Computed values

| formula | system | theory | remark | result |
|---|---|---|---|---|
| amorphous gallium zinc oxide with an atomic Ga:Zn ratio of 1:5 | Zn atom (neighbours O at 1.91, 2.02 and 2.03 Å; H at 1.70 Å; nearest metal Zn at 2.79 Å; 1.7 Å from the defect) at an O vacancy holding two H (charge 0; as two H on metals; the missing O was bonded to 1 Ga and 3 Zn; nearest metals Ga at 1.8 Å, Zn at 2.0 Å, Zn at 2.7 Å, Zn at 2.8 Å and Zn at 3.1 Å) | r²SCAN | such values missed their lab check; a learned potential made the glass | ⁶⁷Zn quadrupolar coupling constant C_Q 18.3 MHz; quadrupole asymmetry parameter η 0.68 |
| amorphous In-Zn oxide (In:Zn = 1:5) | Zn atom (bonded to 4 O; 3.33 Å from the defect) at interstitial H (charge -1; as H on metal; nearest metals Zn at 1.7 Å, Zn at 1.7 Å, Zn at 2.1 Å, Zn at 2.6 Å and In at 3.1 Å) | HSE06 on r²SCAN geometries | such values missed their lab check; a learned potential made the glass; usually not the lowest form at this charge | ⁶⁷Zn quadrupolar coupling constant C_Q -7.9 MHz |
| amorphous gallium zinc oxide with an atomic Ga:Zn ratio of 1:1 | Zn atom (bonded to 4 O; 3.12 Å from the defect) at interstitial H (charge -1; as a hydroxyl; nearest metals Ga at 2.4 Å, Zn at 2.5 Å, Zn at 2.5 Å, Ga at 2.8 Å and Ga at 3.0 Å) | HSE06 on r²SCAN geometries | such values missed their lab check; a learned potential made the glass; metals trap two of the electrons | ⁶⁷Zn quadrupolar coupling constant C_Q 26.9 MHz |
| amorphous mixed oxide of indium, gallium and zinc in the atomic proportions 1:3:6 | Zn atom (bonded to 4 O; 3.76 Å from the defect) at an O vacancy holding one H (charge -1; as H on metal; the missing O was bonded to 1 In, 1 Ga and 2 Zn; nearest metals Zn at 1.5 Å, Ga at 1.7 Å, Zn at 2.0 Å, In at 2.6 Å and Ga at 3.5 Å) | LAK on r²SCAN geometries | such values missed their lab check; a learned potential made the glass; metals trap two of the electrons, and in HSE06 such forms are almost never as stable as charge +1; the sign means little, as η is near 1 | ⁶⁷Zn quadrupolar coupling constant C_Q -13.3 MHz |
| amorphous In-Ga-Zn oxide (In:Ga:Zn = 1:3:2) | Zn atom (bonded to 4 O; 2.82 Å from the defect) at interstitial H (charge -1; as a hydroxyl; nearest metals Zn at 2.4 Å, Zn at 2.4 Å, Zn at 2.4 Å, Ga at 2.6 Å and In at 2.7 Å) | HSE06 on r²SCAN geometries | such values missed their lab check; a learned potential made the glass; metals trap two of the electrons, and in HSE06 such forms are almost never as stable as charge +1; includes a lasting rearrangement of the glass | ⁶⁷Zn quadrupolar coupling constant C_Q 9.0 MHz |
| amorphous Ga-Zn oxide (Ga:Zn = 1:2) | Zn atom (bonded to 4 O; 3.60 Å from the defect) at an O vacancy (charge +2; the missing O was bonded to 2 Ga and 1 Zn; nearest metals Zn at 2.8 Å, Ga at 2.9 Å, Ga at 3.0 Å, Zn at 3.0 Å and Ga at 3.3 Å) | r²SCAN | such values missed their lab check; a learned potential made the glass; includes a lasting rearrangement of the glass; the sign means little, as η is near 1 | ⁶⁷Zn quadrupolar coupling constant C_Q -19.9 MHz; quadrupole asymmetry parameter η 0.97 |
| amorphous In-Zn oxide (In:Zn = 1:3) | Zn atom (bonded to 4 O; 2.57 Å from the defect) at interstitial H (charge +1; as a hydroxyl; nearest metals Zn at 2.4 Å, Zn at 2.4 Å, Zn at 2.6 Å, In at 2.6 Å and In at 2.9 Å) | r²SCAN | such values missed their lab check; a learned potential made the glass | ⁶⁷Zn quadrupolar coupling constant C_Q 22.9 MHz; quadrupole asymmetry parameter η 0.19 |
| amorphous mixed oxide of indium, gallium and zinc in the atomic proportions 1:1:4 | Zn atom (bonded to 5 O; 2.56 Å from the defect) at an O vacancy with one H 2.1 Å away (charge -1; as H on metal; the missing O was bonded to 1 Ga and 2 Zn; the metals nearest to the vacant site are Ga at 1.5 Å, Zn at 1.6 Å, Zn at 1.9 Å, Ga at 3.3 Å and Zn at 3.4 Å) | r²SCAN | such values missed their lab check; a learned potential made the glass; it may ionize in a larger cell; metals trap two of the electrons, and in HSE06 such forms are almost never as stable as charge +1 | ⁶⁷Zn quadrupolar coupling constant C_Q 19.5 MHz; quadrupole asymmetry parameter η 0.57 |
| amorphous gallium zinc oxide with an atomic Ga:Zn ratio of 2:1 | Zn atom (bonded to 4 O; 2.79 Å from the defect) at interstitial H (charge -1; as H on metal; nearest metals Zn at 1.6 Å, Zn at 1.7 Å, Zn at 2.8 Å, Ga at 3.0 Å and Zn at 3.1 Å) | HSE06 on r²SCAN geometries | such values missed their lab check; a learned potential made the glass; usually not the lowest form at this charge | ⁶⁷Zn quadrupolar coupling constant C_Q 19.7 MHz |
| amorphous indium zinc oxide with an atomic In:Zn ratio of 1:2 | Zn atom (bonded to 4 O at 1.96 to 2.01 Å) (the higher in coupling of 2 such), quenched structure 6, no defects | r²SCAN | such values missed their lab check; a learned potential made the glass | ⁶⁷Zn quadrupolar coupling constant C_Q 32.9 MHz; quadrupole asymmetry parameter η 0.13 |
| amorphous indium zinc oxide with an atomic In:Zn ratio of 2:1 | Zn atom (bonded to 4 O at 1.88 to 1.98 Å), quenched structure 8, no defects | HSE06 on r²SCAN geometries | such values missed their lab check; a learned potential made the glass; the sign means little, as η is near 1 | ⁶⁷Zn quadrupolar coupling constant C_Q 16.0 MHz |
| melt-quenched amorphous InGaZnO4 (quench rate 3 K/ps) | Zn atom (neighbours O at 1.94, 1.99, 2.00 and 2.02 Å; nearest metal Zn at 3.04 Å; 2.17 Å from the defect) at an O vacancy (charge +2; the missing O was bonded to 2 Ga and 2 Zn; nearest metals Ga at 2.1 Å, Zn at 2.2 Å, Zn at 2.3 Å, Ga at 2.4 Å and In at 3.4 Å) | HSE06 on r²SCAN geometries | such values missed their lab check; a learned potential made the glass | ⁶⁷Zn quadrupolar coupling constant C_Q 22.9 MHz; quadrupole asymmetry parameter η 0.26 |
| amorphous In-Ga-Zn oxide (In:Ga:Zn = 1:1:2) | Zn atom (bonded to 4 O; 3.72 Å from the defect) at an O vacancy holding one H (charge -1; as H on metal; the missing O was bonded to 2 In and 2 Zn; nearest metals Zn at 1.9 Å, In at 2.1 Å, Zn at 2.7 Å, In at 3.0 Å and Ga at 3.2 Å) | r²SCAN | such values missed their lab check; a learned potential made the glass; metals trap two of the electrons, and in HSE06 such forms are almost never as stable as charge +1 | ⁶⁷Zn quadrupolar coupling constant C_Q -20.2 MHz; quadrupole asymmetry parameter η 0.50 |
| amorphous mixed oxide of indium, gallium and zinc in the atomic proportions 5:1:6 | Zn atom (bonded to 4 O at 1.94 to 2.12 Å), quenched structure 6, no defects | r²SCAN | such values missed their lab check; a learned potential made the glass | ⁶⁷Zn quadrupolar coupling constant C_Q 19.1 MHz; quadrupole asymmetry parameter η 0.33 |
| amorphous mixed oxide of indium, gallium and zinc in the atomic proportions 3:2:1 | Zn atom (bonded to 4 O at 1.96 to 2.05 Å), quenched structure 6, no defects | HSE06 on r²SCAN geometries | such values missed their lab check; a learned potential made the glass | ⁶⁷Zn quadrupolar coupling constant C_Q 14.3 MHz |